First-principles data

Mo5NiIr4 [P4/mmm]; r²SCAN; mean net atomic charge of Mo from Bader analysis 0.78 e; mean net atomic charge of Ni from Bader analysis -0.49 e; mean net atomic charge of Ir from Bader analysis -0.85 e
RbLu$_{2}$CuSeS$_{3}$ [Cmcm, #63]; r²SCAN; mean net atomic charge of Rb from Bader analysis 0.80 e; mean net atomic charge of Lu from Bader analysis 1.99 e; mean net atomic charge of Cu from Bader analysis 0.40 e; mean net atomic charge of Se from Bader analysis -1.13 e; mean net atomic charge of S from Bader analysis -1.35 e
Sr3AuZn3 [C2/m]; r²SCAN; mean net atomic charge of Sr from Bader analysis 1.30 e; mean net atomic charge of Au from Bader analysis -1.38 e; mean net atomic charge of Zn from Bader analysis -0.84 e
HfPt$_{12}$In$_{3}$ [P4/mmm, #123]; r²SCAN; mean net atomic charge of Hf from Bader analysis 2.01 e; mean net atomic charge of Pt from Bader analysis -0.45 e; mean net atomic charge of In from Bader analysis 1.13 e